DFT results

formula, system, functional, remark, result
OH-terminated α-cristobalite SiO₂(101) bearing 4.9 single Si–OH groups per square nanometer, "C atom (in C12H31AlN3; bonded to 2 H, N and C; C-N 1.45 Å, C-C 1.53 Å; one of 4 alike) of reacted Al(NEt2)3 (turned into C12H31AlN3 (with H from the slab, on O)), adsorbate coverage of 0.61 per nm²", r2SCAN+rVV10, other products may be lower, d(C–H) 1.10 Å; vertical distance above the highest heavy atom of the adsorbate-free surface 3.7 Å
hydroxylated (001) face of monoclinic-phase HfO₂ bearing 7.6 bridging OH groups per square nanometer, "C atom (in C5H7O2; bonded to H and 2 C) of reacted acetylacetone (enol) (split into C5H7O2 (on Hf) and H (on O)), adsorbate coverage of 0.95 per nm²", r2SCAN+rVV10, other products may be lower, d(C–H) 1.08 Å; minimum C–C bond length 1.39 Å; longest C–C bond 1.41 Å; vertical distance above the highest heavy atom of the adsorbate-free surface 3.2 Å
clean Ru(0001), "C atom (bonded to 2 H and O, and to Ru of the surface) of intact adsorbed HCHO, adsorbate coverage of 0.99 per nm²", r2SCAN+rVV10, -, d(C–H) 1.10 Å; d(C–O) 1.40 Å; adsorbate–surface C–Ru bond length 2.12 Å; vertical distance above the highest heavy atom of the adsorbate-free surface 2.0 Å